Calculated properties

Within HSE06, the point defect Pt_Al in GaAl3P4 (P-43m) (an ordered alloy) is found to have a nearest-neighbour Pt–P distance, charge state -1 of 2.34 Å, an off-center distance of the Pt dopant, charge state -1 of 0.14 Å, a nearest-neighbour Pt–P distance, charge state -2 of 2.34 Å and an off-center distance of the Pt dopant, charge state -2 of 0.01 Å.
The point defect Pt_Ga in 3C-GaP was studied in HSE06, where its nearest-neighbour Pt–P distance, charge state -2 equals 2.31 Å, its off-center distance of the Pt dopant, charge state -2 equals 0.08 Å, its nearest-neighbour Pt–P distance, charge state -3 equals 2.27 Å and its off-center distance of the Pt dopant, charge state -3 equals 0.02 Å.